Calculated properties

NbMo2Co3 (P-6m2) by PBEsol → total magnetic moment per atom 0.25 μB per atom
Rb2K2AgAuP2 (C2), 1 + 1 superlattice by PET-OMat-S (machine-learned potential) → heat of formation -0.41 eV/atom
tetragonal BaPtRuGe2 (I-4m2) by SevenNet-0 (machine-learned potential) → heat of formation -0.65 eV/atom
cubic RbBaP (F-43m) by r2SCAN → heat of formation -0.80 eV/atom
hexagonal NbTe2 (P-6m2) by HSE06+D3(BJ) → calculated band gap 0.00 eV [measured: NbTe2 (phase not stated): band gap 0 eV (metallic, no gap)]
tetragonal ScZrN2 (P4/mmm) by optB88-vdW (remark: doubtful: it includes the strain energy of another functional's geometry) → heat of formation -2.36 eV/atom
tetragonal MnCuCo4Sn2 (P4/mmm), 1/1 superlattice by HSE06 (remark: doubtful: it relaxed to a cell whose proportions differ from the given one's by over 8%) → heat of formation -0.04 eV/atom
tetragonal Hf2Zr2C (P4/mmm), 1/1 superlattice by BEEF-vdW → heat of formation -0.27 eV/atom